First-principles data

FeCoSb (iron cobalt antimonide) [F-43m, #216], compare: mixture by PBEsol against the same mixture relaxed again -> PBEsol decomposition energy ΔE_decomp (compound minus competing-phase mixture) 107 meV atom⁻¹